Calculated properties

With PBEsol, we obtain for Ca-doped wurtzite ZnO with Ca on 8.33% of cation sites ((0001) film at 0% biaxial strain, one quasi-random Zn44Ca4O48 cell, single domain) (remark: the same calculation in r2SCAN+rVV10 missed its lab check) a d33,f (clamped film, out-of-plane) of 7.53 pm/V.